the bond scission of adsorbed CHF$_3$ that gives CF$_3$* and H* on rhodium (111) was studied in r2SCAN+rVV10//rev-vdW-DF2 (remark: the same calculation in rev-vdW-DF2 missed its lab check; the slab's lower magnetic state isn't used), where its activation barrier from the adsorbed reactant equals 0.83 eV and its energy of the transition state relative to the gas-phase reactant equals 0.55 eV. The reaction PH3(g) → PH2* + H* (dissociative adsorption) at two bonded surface atoms (bare Si and bare Si) on Si(110) surface with all other surface sites capped by H (cell cross-section 1.25 nm² parallel to the surface) was studied in r2SCAN+rVV10, where its P-Si distance at the transition state (a bond that the reaction forms) equals 2.26 Å, its H-Si distance at the transition state (a bond that the reaction forms) equals 2.06 Å, its P-H distance at the transition state (a bond that the reaction breaks) equals 1.59 Å and its lower bound on the transition state's imaginary frequency equals 891 cm-1. orthorhombic BaGe$_2$Ru$_2$ (space group Fddd) (r2SCAN-relaxed structure, a < b < c) was studied in r2SCAN+SOC + Boltzmann transport with a constant mean free path (remark: not checked against measurements), where its transverse orbital magnetoresistance Δρ/ρ (averaged over three axes, with field times mean free path at 100 T nm) equals 2.7 %, its transverse orbital magnetoresistance Δρ/ρ (averaged over three axes, with field times mean free path at 1000 T nm) equals 82 %, its longitudinal orbital magnetoresistance Δρ/ρ (averaged over three axes, with field times mean free path at 100 T nm) equals 1.5 % and its longitudinal orbital magnetoresistance Δρ/ρ (averaged over three axes, with field times mean free path at 1000 T nm) equals 37 %. A Pt$_\text{Ga}$ center in gallium(III) nitride (charge 0, spin 3/2, about C3v symmetry, nucleus: Ga with 4 N at 1.93 to 1.95 Å, 3.21 Å from the atom with the most spin, mean of 6 alike) was studied in DFT-HSE06, where its quadrupole coupling eQVzz/h of ⁶⁹Ga equals -4.41 MHz, its field-gradient asymmetry η equals 0.19, its net spin on the atom (in its Voronoi cell) equals 0.009 electrons, its net s spin on the atom (in its PAW sphere) equals -0.001 electrons, its net p spin on the atom (in its PAW sphere) equals -0.001 electrons and its net d spin on the atom (in its PAW sphere) equals 0.007 electrons. Within scalar-relativistic PBE0, the K–Cd pair (neutral atoms, isolated) (lowest state identified, atoms colliding head-on, vs. initial relative kinetic energy) (remark: not checked against measurements) is found to have a distance of closest approach (at 1 eV) of 2.580 Å, a distance of closest approach (at 3 eV) of 2.192 Å, a distance of closest approach (at 10 eV) of 1.747 Å, a distance of closest approach (at 30 eV) of 1.409 Å, a distance of closest approach (at 100 eV) of 1.080 Å and a distance of closest approach (at 300 eV) of 0.822 Å. Within r2SCAN+rVV10, SiMe3(OMe) adsorbed on hydroxylated anatase TiO2(001), with 4.7 terminal OH per nm² (adsorbed without dissociation, 0.78/nm²) (remark: the real surface's reconstruction is left out) is found to have a net Bader charge on the adsorbate of 0.06 e and a vacuum level shift on adsorption of -0.50 eV. Within r2SCAN-D4//ωB97X-D3(BJ), an intermediate of the gas-phase ligand exchange MoO2Br2 + AlH(CH3)2 → MoH(O)2Br + Al(CH3)2Br (singlet, with both the old and the new bonds) (remark: not checked against measurements) is found to have an enthalpy at 298 K relative to the separated reactants of -96.1 kJ/mol. A N$_\text{Si}$ center in β-silicon nitride (charge -3, C1 symmetry, local vibrational mode: the only one found about its light atoms, in a phonon gap) was studied in RPBE at r2SCAN's lattice (remark: its lab check passed, but had no case like this; further local modes may be missing; may lie within the host's longitudinal optical band), where its harmonic wavenumber equals 771 cm-1. Within DFT-r2SCAN, interstitial H in amorphous In-Ga oxide (In:Ga = 3:1) (180-atom sample no. 8) (remark: a learned potential made the glass; not checked against measurements; the RPA puts such levels lower in energy) is found to have a transition level below conduction band (+1/-1, between each charge's most stable site, counting only the hydride at -1) of -1.57 eV. Within r2SCAN+rVV10, HfCl4 adsorbed on a full inhibitor layer of benzenethiol (bound by PhSH → C6H5* + S* + ½ H2; 2.0 per nm²) on clean tungsten (110) surface (cell footprint 1.48 nm²) is found to have a shortest distance from the molecule's Hf to an inhibitor's S of 2.76 Å, a shortest distance from the molecule's Cl to the surface's W of 2.57 Å, a shortest distance from the molecule's Hf to an inhibitor's C of 2.42 Å, a height of the precursor's Hf above the undisturbed layer's top heavy atom of 1.2 Å and a net Bader charge of the adsorbed molecule of -0.14 e. the gas-phase dissociation Zn(OAc) → Zn + OAc was studied in CCSD(T)//ωB97X-D3(BJ) (remark: not checked against measurements), where its bond dissociation energy at 0 K equals 2.24 eV. Within LAK, cubic La$_4$Rh$_3$ (space group I$\bar{4}$3d) (crystal structure from r2SCAN) is found to have a product ρλ of resistivity and mean free path (constant mean free path) of 26.5 ×10⁻¹⁶ Ω m². Within r2SCAN+rVV10, the etch step *RuOF2 + *F → RuOF3(g) (the Ru is an adatom, and takes F from the terrace) on Ru(0001) with 8.9 F/nm² on the terrace (simulation cell with a 1.01 nm² cross-section parallel to the surface) (remark: not checked against measurements) is found to have a reaction energy (to the adsorbed products, before desorption) of -0.55 eV. Within ωB97M-V//ωB97X-D3(BJ), gaseous Mo(NH2)3 (name: triamidomolybdenum) (remark: not checked against measurements) is found to have a vertical ionization energy of 8.08 eV, an adiabatic ionization energy of 6.74 eV, an adiabatic electron affinity of 0.27 eV and an anion vertical detachment energy of 0.23 eV. Within DFT-HSE06, interstitial H near a-SiO$_2$ on a-InGaZnO$_4$, model 2 (d = 0.1 Å from interface 1 into a-InGaZnO$_4$, bonding: 1 O (q = +1), 1 In + 1 Zn (q = -1)) (remark: one site in one model) is found to have a net spin moment (charge state +1) of 0.00 μB, a length of the H atom's shortest bond, to O (charge state +1) of 0.970 Å and an intrinsic atomic orbital (IAO) charge of the H atom (charge state +1) of 0.39 e. Within optB86b-vdW, a 5-layer stack of MoS2 in AbA BcB CaC AbA BaB stacking (stacking listed bottom to top, anions in uppercase) (remark: not checked against measurements) is found to have a mean electrostatic potential at layer 2's atoms minus layer 1's (from the bottom) of -50.5 mV, a mean electrostatic potential at layer 3's atoms minus layer 2's (from the bottom) of -59.6 mV, a mean electrostatic potential at layer 4's atoms minus layer 3's (from the bottom) of -59.8 mV and a mean electrostatic potential at layer 5's atoms minus layer 4's (from the bottom) of -9.2 mV. Within r2SCAN+rVV10, a vacuum-separated ZrO$_2$ (100) slab containing 2 cation planes and constructed from the non-centrosymmetric orthorhombic structure (space group Pca2_1) (polar axis [001], no adsorbates) (remark: not checked against measurements) is found to have an energy of the crystal that it was cut from relative to the bulk monoclinic (P21/c) phase of 34.8 meV per cation. Within r2SCAN-D4//rev-vdW-DF2, Os(C$_5$H$_5$)$_2$(cr) (molecular crystal, space group Pnma, 4 formula units per primitive cell, hypothetical packing copied from the Ru analogue) (remark: the same calculation in rev-vdW-DF2 missed its lab check on differences between like compounds; melting and decomposition are ignored; this method overstates metal-organics' vapor pressures, on average over tenfold) is found to have a log10 of the vapor pressure in Pa (25 °C) of 0.2, a log10 of the vapor pressure in Pa (50 °C) of 1.3, a log10 of the vapor pressure in Pa (100 °C) of 3.1, a log10 of the vapor pressure in Pa (150 °C) of 4.4 and a sublimation temperature at a vapor pressure of 1 Torr of 345 K. antipolar orthorhombic (Pbca) ZrO2 with Si on 6.25% of the cation sites, with the dopants filling adjacent cation planes in turn, normal to the polar phase's c axis (Zr$_{30}$Si$_2$O$_{64}$ periodic cell, no epitaxial constraint, relaxed lattice) was studied in HSE06 on r2SCAN+rVV10 geometries (remark: not checked against measurements), where its highest filled level relative to the polar Pca21 phase's (aligned at the anions) equals -0.29 eV and its lowest empty level relative to the polar Pca21 phase's (aligned at the anions) equals -0.23 eV. Within PBEsol (partly with r2SCAN force constants) + T-matrix and Boltzmann transport, La on B's site in zinc-blende BP (space group F-43m) (neutral, La relaxed off the site, 1e20 defects/cm³) (remark: the same calculation in r2SCAN missed its lab check; from a small supercell, whose images affect the defect strongly; the force constants are rough) is found to have a mean phonon-defect scattering rate from the mass change alone (1.5 THz) of 0.84 ns⁻¹, a mean phonon-defect scattering rate from the mass change alone (2 THz) of 3.5 ns⁻¹, a mean phonon-defect scattering rate from the mass change alone (3 THz) of 49 ns⁻¹, a mean phonon-defect scattering rate from the mass change alone (4 THz) of 620 ns⁻¹, a mean phonon-defect scattering rate from the mass change alone (6 THz) of 82 ns⁻¹ and a mean phonon-defect scattering rate from the mass change alone (8 THz) of 68 ns⁻¹. A N$_\text{i}$ center in gallium(III) arsenide (defect charge of -1) was studied in DFT-r2SCAN, where its Bader charge of As (one atom 1.8 Å from the defect's centre) equals 0.00 e, its Bader charge of Ga (mean over 2 atoms 1.9 Å from the defect's centre) equals 0.94 e, its Bader charge of As (mean over 3 atoms 3.4 Å from the defect's centre) equals -0.67 e, its Bader charge of Ga (mean over 2 atoms 3.4 Å from the defect's centre) equals 0.61 e, its Bader charge of As (one atom 3.5 Å from the defect's centre) equals -0.67 e and its Bader charge of Ga (mean over 2 atoms 3.8 Å from the defect's centre) equals 0.67 e. alpha-calcium (crystal structure from r2SCAN) was studied in r2SCAN + Boltzmann transport with a constant mean free path (remark: not checked against measurements), where its transverse orbital magnetoresistance Δρ/ρ (averaged over three axes, with field times mean free path at 100 T nm) equals 1.7 %, its transverse orbital magnetoresistance Δρ/ρ (averaged over three axes, with field times mean free path at 1000 T nm) equals 42 %, its longitudinal orbital magnetoresistance Δρ/ρ (averaged over three axes, with field times mean free path at 100 T nm) equals 1.5 % and its longitudinal orbital magnetoresistance Δρ/ρ (averaged over three axes, with field times mean free path at 1000 T nm) equals 33 %. Within LAK on r2SCAN geometries, an O atom (bonded to 2 In and 2 Zn; 3.28 Å from the defect) at an O vacancy (charge +2; the missing O was bonded to 1 Ga and 2 Zn; nearest metals Zn at 2.0 Å, Ga at 2.1 Å, Zn at 2.3 Å, In at 3.5 Å and Ga at 3.6 Å) in amorphous mixed oxide of indium, gallium and zinc in the atomic proportions 4:2:3 (remark: such values missed their lab check; a learned potential made the glass) is found to have a quadrupole coupling C_Q of ¹⁷O of -1.76 MHz. Within PBE0-D3(BJ)//ωB97X-D3(BJ), the gas-phase ion-pair formation e⁻ + AlH3(NEtMe2) → AlH2(NEtMe2)⁺ + H⁻ + e⁻ (remark: not checked against measurements) is found to have a thermochemical threshold energy at 0 K of 8.07 eV. the aqueous cleavage of the Si-N bond of SiF3-NHSiH3 (a cluster model of silicon nitride) by HF2⁻ (3 further explicit waters, etchant at 1 mol/L, associative path) was studied in ωB97M-V/SMD//B3LYP-D4 (remark: this method missed its lab check; the change with temperature is unreliable; ωB97M-V's Si-N barriers are far below those from measured etch rates), where its Gibbs energy barrier at 80 °C (largest rise from the reactants or any minimum reached first, even off the path) equals 32.7 kJ/mol and its log10 of the Eyring rate per bond in s⁻¹ (80 °C, 1 mol/L of etchant) equals 8.0. An In atom (bonded to 5 O; to 6 O without the defect; 3.68 Å from the defect) at an O vacancy holding two H (charge +2; as one H on metal and a hydroxyl; the missing O was bonded to 1 In, 1 Ga and 1 Zn; nearest metals Ga at 1.8 Å, Zn at 2.1 Å, In at 2.1 Å, Ga at 3.0 Å and Zn at 3.6 Å) in amorphous mixed oxide of indium, gallium and zinc in the atomic proportions 2:1:1 was studied in DFT-r2SCAN (remark: not checked against measurements; a learned potential made the glass; includes a lasting rearrangement of the glass; without the cell's charged background, about 0.2 eV higher per unit of positive charge; with the core hole its sign may differ), where its initial-state In 1s binding-energy shift (relative to its element's mean in the defect-free film) equals 0.34 eV and its initial-state In 1s binding-energy shift (relative to the same atom without the defect) equals 0.18 eV. Within ωB97M-V//ωB97X-D3(BJ), the breakup of the loosely bound anionic complex CHF$_2$OCH$_3$⁻ into free H⁻ and neutral CHF$_2$OCH$_2$ in vacuum (parent molecule: difluoromethyl methyl ether) (remark: not checked against measurements; the ion is at best metastable) is found to have a dissociation energy at 0 K of 3.41 eV. Within ωB97M-V/C-PCM//B3LYP-D4 with no outer waters, the aqueous equilibrium [AsO2(OH)2]⁻ + C6H6O2 ⇌ [As(C6H4O2)(OH)4]⁻ (ligand, in any protonation state: catecholate) (remark: not checked against measurements, and ωB97M-V/SMD's mean absolute error on binding constants is 8.1 log units) is found to have a log10 of the equilibrium constant at 25 °C of 3.3. Within DFT-PBEsol, the band of the rock of CH3 bonded to Si (mixed with the antisymmetric Si-C stretch of CH3 bonded to Si; the 2nd highest in wavenumber of 3 such; 2 modes per cell) at the reacting site after the step O-H* + SiMe3(NMe2) → O-SiMe3* + HNMe2 on fully OH-covered Si-face 4H-SiC(0001) surface (one OH on each surface Si) (cell covering 1.0 square nanometres) (remark: an idealized termination; the product may have lower forms) is found to have a harmonic wavenumber (intensity-weighted mean) of 737 cm-1. A Zn atom (bonded to 5 O; to 4 O without the defect; 2.81 Å from the defect) at an O vacancy holding two H (charge +2; as one H on metal and a hydroxyl; the missing O was bonded to 3 In and 1 Zn; nearest metals In at 2.0 Å, In at 2.3 Å, In at 2.4 Å, Zn at 2.4 Å and Zn at 3.0 Å) in am-InGaZnO$_4$ was studied in DFT-r2SCAN (remark: not checked against measurements; a learned potential made the glass; without the cell's charged background, about 0.2 eV higher per unit of positive charge; with the core hole its sign may differ), where its initial-state Zn 1s binding-energy shift (relative to its element's mean in the defect-free film) equals -0.22 eV and its initial-state Zn 1s binding-energy shift (relative to the same atom without the defect) equals 0.29 eV. orthorhombic AlAuY (space group Pnma) (lattice parameters b < a < c) was studied in DFT-r2SCAN, where its lattice constant a equals 7.200 Å, its lattice constant b equals 4.454 Å and its lattice constant c equals 7.762 Å. Within vdW-DF2, F$_2$ adsorbed on a bare RuAl(110) slab (coverage 1.00 per nm², reacted: split into 2 × F (on Al and Ru), 1 F-F bond opened) (remark: the same calculation in r2SCAN+rVV10 missed its lab check) is found to have a reactive adsorption energy from the gas (negative if exothermic) of -7.50 eV.